Computed values

r2SCAN ΔSCF on r2SCAN+rVV10 geometries run on hydroxylated hexagonal La₂O₃(0001) (10.0 OH/nm²), surface O atom (bonded to 3 La, and to Hf of the adsorbate; 0.3 Å below the adsorbate-free surface's top heavy atom) beside the adsorbed product of the step O-H* + O-Hf(C5H5)(NMe2)2* → (O)2Hf(C5H5)(NMe2)* + HNMe2 (earlier: HfCp(NMe2)3 binds at O-H and loses NMe2 as HNMe2), coverage 0.83 × 10¹⁴ cm⁻² (remark: its lab check passed, but had no case like this; one of several forms of this termination; the surface is metastable, as it has a lower form; the substrate's O line converged slowly; the product may have lower forms) finished: O 1s XPS shift due to initial-state effects, measured from the substrate's own peak = 0.75 eV